Calculations on Ca2AuSb (P4/mmm) with DFT-r2SCAN yield a volume per atom of 26 Å³/atom.

Calculations on Ga2Al2N3P (Cmm2) with DFT-HSE06 yield a calculated lowest direct bandgap of 0.905 eV.

Calculations on InAl2BN4 (P-42m) (at 5 GPa) with DFT-HSE06 yield a calculated lowest direct bandgap of 3.463 eV.

Calculations on NiSnF6 (R-3) with PBEsol+U (remark: without LO-TO splitting) yield an ω_max(Γ) of 567 cm^-1.